Relaxed structures from a DFT study of the etch step CH3F(g) → CH3 (on 1 As) + F (on 1 Ga) (CH3F breaking its C-F bond) on bare In0.5Ga0.5As(110)

They can include metastable forms, forms that only their symmetry keeps from distorting, and reference structures, such as a clean host or a free molecule. Many lattices were held, and may come from another functional. Learned potentials proposed many of the starting structures, and made any amorphous part.

A slab (30 As, 1 C, 1 F, 15 Ga, 3 H and 15 In atoms), relaxed in r2SCAN+rVV10 with the first 24 atoms held:
65
Lattice="10.1604 0 0 -0.0606 14.3474 0 0 0 25" pbc="T T F"
As 9.29 2.441 6
As 2.495 7.223 6.001
As 5.863 12.005 6.002
As 2.868 0.101 6.187
As 6.235 4.884 6.186
As 9.6 9.665 6.185
In 0.324 0.246 6.726
In 3.692 5.027 6.726
In 7.057 9.808 6.729
Ga 7.025 2.679 6.833
Ga 0.23 7.46 6.834
Ga 3.598 12.243 6.835
As 5.894 1.146 8.337
In 0.028 3.471 8.277
As 9.26 5.927 8.338
In 3.393 8.253 8.278
As 2.467 10.711 8.339
In 6.761 13.036 8.279
Ga 3.418 1.101 8.382
Ga 6.785 5.884 8.382
Ga -0.008 10.668 8.379
As 2.648 3.445 8.492
As 6.013 8.226 8.495
As 9.381 13.01 8.493
As 5.933 4.772 10.444
As 9.292 9.555 10.437
As 2.496 14.338 10.442
In 6.842 2.308 10.493
As 9.47 2.276 10.534
Ga 3.452 4.689 10.483
In 0.046 7.094 10.49
As 2.674 7.051 10.534
Ga 6.807 9.474 10.49
As 6.04 11.839 10.54
In 3.415 11.881 10.482
Ga 0.008 14.26 10.486
As 2.548 3.53 12.476
As 5.902 8.306 12.484
As 9.256 13.089 12.478
As 6.082 1.041 12.65
Ga 0.087 3.459 12.583
As 9.428 5.796 12.633
Ga 3.435 8.239 12.588
As 2.636 10.58 12.623
Ga 6.791 13.04 12.592
In 3.455 1.072 12.694
In 6.798 5.842 12.718
In 0.01 10.635 12.696
Ga 0.323 7.382 14.135
Ga 3.685 12.16 14.13
In 0.276 0.273 14.238
Ga 7.133 2.561 14.257
In 3.666 5.05 14.255
In 7.032 9.828 14.254
As 9.515 2.635 14.777
As 2.668 7.396 14.788
As 6.026 12.173 14.785
As 6.131 4.664 15
As 9.504 9.438 14.977
As 2.68 14.204 14.952
F 6.815 1.329 16.168
H 4.945 2.005 16.616
H 5.236 0.246 16.838
C 5.644 1.247 16.969
H 5.955 1.435 17.996

A slab (30 As, 1 C, 1 F, 15 Ga, 3 H and 15 In atoms), relaxed in r2SCAN+rVV10 with the first 24 atoms held:
65
Lattice="10.1604 0 0 -0.0606 14.3474 0 0 0 25" pbc="T T F"
As 9.29 2.441 6
As 2.495 7.223 6.001
As 5.863 12.005 6.002
As 2.868 0.101 6.187
As 6.235 4.884 6.186
As 9.6 9.665 6.185
In 0.324 0.246 6.726
In 3.692 5.027 6.726
In 7.057 9.808 6.729
Ga 7.025 2.679 6.833
Ga 0.23 7.46 6.834
Ga 3.598 12.243 6.835
As 5.894 1.146 8.337
In 0.028 3.471 8.277
As 9.26 5.927 8.338
In 3.393 8.253 8.278
As 2.467 10.711 8.339
In 6.761 13.036 8.279
Ga 3.418 1.101 8.382
Ga 6.785 5.884 8.382
Ga -0.008 10.668 8.379
As 2.648 3.445 8.492
As 6.013 8.226 8.495
As 9.381 13.01 8.493
As 5.931 4.763 10.44
As 9.301 9.555 10.446
As 2.482 14.315 10.41
In 6.839 2.299 10.506
As 9.469 2.28 10.544
Ga 3.45 4.677 10.495
As 2.672 7.039 10.525
In 0.045 7.083 10.498
Ga 6.812 9.466 10.495
As 6.053 11.836 10.544
In 3.437 11.875 10.468
Ga -0.003 14.271 10.483
As 2.531 3.544 12.506
As 5.91 8.277 12.472
As 9.246 13.08 12.476
In 3.514 1.118 12.561
Ga 0.059 3.444 12.621
As 9.416 5.787 12.639
Ga 3.445 8.205 12.578
As 2.643 10.551 12.593
Ga 6.76 13.071 12.591
As 6.116 1.077 12.68
In 6.783 5.794 12.738
In 0.008 10.622 12.722
Ga 0.329 7.367 14.134
Ga 3.832 11.968 14.124
In 7.041 9.785 14.243
In 0.052 0.34 14.281
In 3.691 5.043 14.297
Ga 7.016 2.443 14.582
As 2.539 13.998 14.624
As 9.488 2.709 14.85
As 2.67 7.395 14.78
As 6.104 12.155 14.83
As 6.138 4.703 15.034
As 9.507 9.42 14.989
H 4.48 0.698 16.014
F 6.548 1.365 15.961
C 3.4 0.606 16.151
H 2.947 1.598 16.195
H 3.179 0.058 17.066

A slab (30 As, 1 C, 1 F, 15 Ga, 3 H and 15 In atoms), relaxed in r2SCAN+rVV10 with the first 24 atoms held:
65
Lattice="10.1604 0 0 -0.0606 14.3474 0 0 0 25" pbc="T T F"
As 9.29 2.441 6
As 2.495 7.223 6.001
As 5.863 12.005 6.002
As 2.868 0.101 6.187
As 6.235 4.884 6.186
As 9.6 9.665 6.185
In 0.324 0.246 6.726
In 3.692 5.027 6.726
In 7.057 9.808 6.729
Ga 7.025 2.679 6.833
Ga 0.23 7.46 6.834
Ga 3.598 12.243 6.835
As 5.894 1.146 8.337
In 0.028 3.471 8.277
As 9.26 5.927 8.338
In 3.393 8.253 8.278
As 2.467 10.711 8.339
In 6.761 13.036 8.279
Ga 3.418 1.101 8.382
Ga 6.785 5.884 8.382
Ga -0.008 10.668 8.379
As 2.648 3.445 8.492
As 6.013 8.226 8.495
As 9.381 13.01 8.493
As 5.929 4.762 10.441
As 9.3 9.546 10.437
As 2.503 14.331 10.441
In 6.848 2.302 10.49
As 9.473 2.274 10.535
Ga 3.443 4.683 10.492
In 0.056 7.086 10.486
As 2.682 7.052 10.537
Ga 6.814 9.476 10.489
As 6.048 11.84 10.542
In 3.423 11.87 10.49
Ga 0.017 14.257 10.485
As 2.528 3.514 12.483
As 5.902 8.304 12.481
As 9.279 13.094 12.473
As 6.077 1.018 12.643
Ga 0.059 3.452 12.604
As 9.431 5.798 12.63
Ga 3.436 8.24 12.596
As 2.649 10.588 12.645
Ga 6.82 13.023 12.599
In 3.45 1.059 12.701
In 6.806 5.844 12.7
In 0.021 10.639 12.69
Ga 0.329 7.38 14.133
Ga 7.132 2.6 14.161
In 3.666 5.034 14.242
In 7.028 9.828 14.244
Ga 3.708 12.176 14.153
In 0.266 0.217 14.311
As 9.476 2.601 14.795
As 2.672 7.382 14.791
As 6.052 12.174 14.799
As 6.135 4.658 14.982
As 9.502 9.432 14.964
As 2.712 14.224 14.974
F 9.381 13.277 16.165
H 0.741 12.006 16.645
C -0.019 12.6 17.155
H 9.447 11.962 17.699
H 0.43 13.356 17.798

A slab (30 As, 1 C, 1 F, 15 Ga, 3 H and 15 In atoms), relaxed in r2SCAN+rVV10 with the first 24 atoms held:
65
Lattice="10.1604 0 0 -0.0606 14.3474 0 0 0 25" pbc="T T F"
As 9.29 2.441 6
As 2.495 7.223 6.001
As 5.863 12.005 6.002
As 2.868 0.101 6.187
As 6.235 4.884 6.186
As 9.6 9.665 6.185
In 0.324 0.246 6.726
In 3.692 5.027 6.726
In 7.057 9.808 6.729
Ga 7.025 2.679 6.833
Ga 0.23 7.46 6.834
Ga 3.598 12.243 6.835
As 5.894 1.146 8.337
In 0.028 3.471 8.277
As 9.26 5.927 8.338
In 3.393 8.253 8.278
As 2.467 10.711 8.339
In 6.761 13.036 8.279
Ga 3.418 1.101 8.382
Ga 6.785 5.884 8.382
Ga -0.008 10.668 8.379
As 2.648 3.445 8.492
As 6.013 8.226 8.495
As 9.381 13.01 8.493
As 5.93 4.765 10.441
As 9.296 9.55 10.438
As 2.497 14.33 10.439
In 6.846 2.304 10.489
As 9.472 2.273 10.536
Ga 3.446 4.687 10.487
In 0.048 7.088 10.491
As 2.675 7.052 10.536
Ga 6.811 9.473 10.489
As 6.047 11.838 10.542
In 3.423 11.873 10.486
Ga 0.01 14.256 10.49
As 2.533 3.52 12.478
As 5.904 8.296 12.478
As 9.261 13.085 12.484
As 6.078 1.027 12.633
Ga 0.067 3.449 12.602
As 9.429 5.793 12.636
Ga 3.438 8.236 12.592
As 2.643 10.579 12.631
Ga 6.792 13.029 12.604
In 3.454 1.065 12.689
In 6.801 5.834 12.71
In 0.016 10.631 12.697
Ga 0.329 7.379 14.135
Ga 3.708 12.151 14.141
In 0.294 0.26 14.249
In 3.663 5.037 14.248
In 7.034 9.814 14.245
Ga 7.107 2.539 14.254
As 9.489 2.609 14.791
As 2.673 7.386 14.789
As 6.045 12.157 14.8
As 6.129 4.655 14.987
As 9.505 9.432 14.975
As 2.706 14.202 14.959
F 6.629 1.267 16.096
H 4.701 1.725 16.564
C 5.647 1.567 17.079
H 5.979 2.461 17.606
H 5.597 0.7 17.735
